DFT results

| Formula | Space group | Method | ΔE$_f$ [eV atom⁻¹] |
|---|---|---|---|
| NaPb$_2$MnCl$_8$ | P2/m | r2SCAN+U+rVV10 | -1.4 |
| MgNi$_5$Ga$_4$ | P4/mmm | r2SCAN meta-GGA | -0.3 |